First-principles data

With r2SCAN meta-GGA, we obtain for La3 N6 V2 in No. 139 a ΔEf of -1.54 eV atom⁻¹.
Calculations on Ba2 H2 Mg1 O2 in No. 139 with HSE06 hybrid DFT yield a ΔEf of -1.77 eV atom⁻¹.
With r2SCAN meta-GGA, we obtain for Si5O4Se6 in C2221 a ΔEf of -1.46 eV atom⁻¹.
With r2SCAN meta-GGA, we obtain for Cs3 Ni2 Te4 Tl1 in No. 63 a ΔEf of -0.69 eV atom⁻¹.
With r2SCAN meta-GGA, we obtain for Ge10 Os4 Y5 in No. 127 a ΔEf of -0.60 eV atom⁻¹.
Calculations on Ta7Nb12N20 in P63/mmc with r2SCAN meta-GGA yield a ΔEf of -1.30 eV atom⁻¹.
With HSE06 hybrid DFT, we obtain for Si39C41 in P-4m2 a ΔEf of -0.23 eV atom⁻¹.
With r2SCAN meta-GGA, we obtain for Cr1 N33 O15 Zr31 in No. 1 a ΔEf of -2.30 eV atom⁻¹.